DFT results

An O atom (bonded to 2 In and 2 Zn; 2.62 Å from the defect) at an O vacancy with one H 3.4 Å away (charge -1; as H on metal; the missing O was bonded to 3 In and 1 Zn; the metals nearest to the vacant site are Zn at 1.6 Å, In at 1.9 Å, In at 1.9 Å, In at 2.8 Å and In at 3.4 Å) in amorphous In-Zn oxide (In:Zn = 1:1) was studied in r²SCAN (remark: such values missed their lab check; a learned potential made the glass; it may ionize in a larger cell; metals trap two of the electrons, and in HSE06 such forms are almost never as stable as charge +1), where its ¹⁷O NMR quadrupolar coupling parameter C_Q equals 2.04 MHz and its electric field gradient asymmetry parameter equals 0.84.